First-principles data

lithium azide (LiN$_3$) (C2/m)
functional: HSE06 hybrid DFT
calculated energy gap: 5.07 eV

LiOH (P4/nmm), compare: structure
functional: RPBE against the same structure
ΔE (RPBE) relative to the lower-lying structure in the trial report: -31 meV per atom